HSE06 on r2SCAN geometries run on amorphous InGaZnO4 of low density (5.53 g/cm³), O vacancy holding one H (charge 0; as H on metal; the missing O was bonded to 3 In and 1 Ga; nearest metals Ga at 1.9 Å, In at 2.6 Å, In at 2.6 Å, In at 3.2 Å and Ga at 3.2 Å) (remark: not checked against measurements; a learned potential made the glass; this form is never the stable one in HSE06) finished: standard deviation of the whole ESR pattern from In, Ga and H hyperfine splittings = 497.2 mT, standard deviation of the whole ESR pattern from In, Ga and H hyperfine splittings (without the nucleus that adds most) = 4.4 mT, participation ratio of the spin (as a share of a cell of about 170 atoms) = 0.034